- InSbTe4 (010) [C2/m], 8.6 Å thick layer: r2SCAN near-Fermi-level density of states (DOS, window half-width ≈ 0.2 eV) 0.435 states/eV per atom